Simulation summary

crystal & space group & method & result \\
\hline
Ti2SeS3 & Pm & r2SCAN+rVV10 & shortest Ti–S bond length 2.41 Å; shortest Ti–Se bond length 2.55 Å \\
Sc4HfSb5 & Immm & r2SCAN+rVV10 & shortest Hf–Sb bond length 2.90 Å; shortest Sc–Sb bond length 2.91 Å \\
AgCuRh & No. 129 & r²SCAN & shortest Rh–Cu bond length 2.62 Å; shortest Cu–Ag bond length 2.71 Å \\
Rb3CaPb2Cl9 & P-3m1 & r2SCAN+rVV10 & shortest Ca–Cl bond length 2.67 Å; shortest Pb–Cl bond length 2.79 Å; shortest Rb–Cl bond length 3.72 Å \\
Fe5CoGa2 & Pbam & r²SCAN & shortest Fe–Co bond length 2.55 Å; Fe–Fe nearest-neighbor distance 2.55 Å; shortest Fe–Ga bond length 2.56 Å \\
NbTi2Zn & No. 123 & r²SCAN & shortest Ti–Zn bond length 2.79 Å; shortest Ti–Nb bond length 2.80 Å \\
C28H28Br2N4O10Zn & P-1 & r2SCAN+rVV10 & shortest C–Br bond length 1.90 Å; shortest Zn–O bond length 2.10 Å \\
AgO3TeTl & No. 45 & r2SCAN+rVV10 & shortest Te–O bond length 1.88 Å; shortest Ag–O bond length 2.31 Å; shortest Tl–O bond length 2.52 Å \\
CuAuTe & C2/m & r2SCAN+rVV10 & Cu–Cu nearest-neighbor distance 2.57 Å; shortest Cu–Au bond length 2.62 Å; shortest Cu–Te bond length 2.65 Å \\
CaCu3Sn2 & C2/m & r²SCAN & Cu–Cu nearest-neighbor distance 2.39 Å; shortest Cu–Sn bond length 2.54 Å; shortest Ca–Cu bond length 3.02 Å \\
B2LaNiRu & No. 119 & r²SCAN & shortest Ni–B bond length 2.07 Å; shortest Ru–B bond length 2.07 Å; shortest La–B bond length 3.13 Å \\
CaNiO3 & No. 167 & r2SCAN+U & shortest Ni–O bond length 1.90 Å; shortest Ca–O bond length 2.30 Å \\
Ba2Si4Sr3 & No. 14 & r²SCAN & Si–Si nearest-neighbor distance 2.35 Å; shortest Sr–Si bond length 3.22 Å; shortest Ba–Si bond length 3.41 Å \\
BCsPuS4 & No. 2 & r²SCAN & shortest B–S bond length 1.93 Å; shortest Pu–S bond length 2.65 Å; shortest Cs–S bond length 3.48 Å \\
MgPd7Pt4 & No. 2 & r²SCAN & shortest Mg–Pd bond length 2.73 Å; Pd–Pd nearest-neighbor distance 2.74 Å; shortest Pd–Pt bond length 2.75 Å \\
CsHgNaSe2 & No. 67 & r2SCAN+rVV10 & shortest Hg–Se bond length 2.45 Å; shortest Na–Se bond length 2.89 Å; shortest Cs–Se bond length 3.76 Å \\
Mo2V6W & No. 69 & r²SCAN & V–V nearest-neighbor distance 2.51 Å; shortest V–Mo bond length 2.62 Å; shortest V–W bond length 2.65 Å \\
Ti6TaIr5 & Immm & r²SCAN & shortest Ti–Ir bond length 2.64 Å; shortest Ti–Ta bond length 2.69 Å \\
Pt4Sc3Zr & No. 139 & r²SCAN & shortest Sc–Pt bond length 2.85 Å; shortest Zr–Pt bond length 2.85 Å \\
C15H11BF2N2 & No. 15 & r2SCAN+rVV10 & shortest C–H bond length 1.08 Å; shortest C–N bond length 1.34 Å; shortest B–F bond length 1.39 Å; C–C nearest-neighbor distance 1.39 Å \\
Sr3In11 & Immm & r²SCAN & In–In nearest-neighbor distance 2.86 Å; shortest Sr–In bond length 3.51 Å \\
AlCo2Tm2 & No. 71 & r²SCAN & Co–Co nearest-neighbor distance 2.27 Å; shortest Co–Al bond length 2.54 Å; shortest Tm–Co bond length 2.86 Å \\
C4H7N3O6 & P21/c & r2SCAN+rVV10 & shortest H–N bond length 1.01 Å; shortest C–H bond length 1.09 Å; shortest O–N bond length 1.21 Å; shortest C–O bond length 1.23 Å; C–C nearest-neighbor distance 1.50 Å \\
CaInLa2N & No. 123 & r2SCAN+rVV10 & shortest Ca–N bond length 2.47 Å; shortest La–N bond length 2.56 Å; shortest La–In bond length 3.55 Å \\
CeRb4Te8U3 & No. 166 & r2SCAN+rVV10 & shortest U–Te bond length 3.19 Å; shortest Ce–Te bond length 3.21 Å; shortest Rb–Te bond length 3.62 Å \\
Sc2RuPt & P4/mmm & r²SCAN & shortest Sc–Ru bond length 2.77 Å; shortest Sc–Pt bond length 2.83 Å \\
AuCu & No. 12 & r²SCAN & Cu–Cu nearest-neighbor distance 2.56 Å; shortest Cu–Au bond length 2.68 Å \\
Ba4In3Zn & No. 123 & r²SCAN & shortest Ba–Zn bond length 3.60 Å; shortest Ba–In bond length 3.67 Å \\
Ag4Zn3Zr2 & No. 69 & r²SCAN & Zn–Zn nearest-neighbor distance 2.50 Å; Ag–Ag nearest-neighbor distance 2.65 Å; shortest Zr–Ag bond length 2.96 Å \\
ScRhAgAu & Pmmm & r²SCAN & shortest Ag–Au bond length 2.78 Å; shortest Sc–Rh bond length 2.78 Å \\
Ga7Ir2Mg3 & No. 15 & r²SCAN & shortest Ir–Ga bond length 2.45 Å; shortest Mg–Ir bond length 2.68 Å \\
C14H18Ag2Br4N2 & P21/c & r2SCAN+rVV10 & shortest C–H bond length 1.08 Å; shortest C–N bond length 1.34 Å; shortest H–Br bond length 2.69 Å; shortest Ag–Br bond length 2.71 Å \\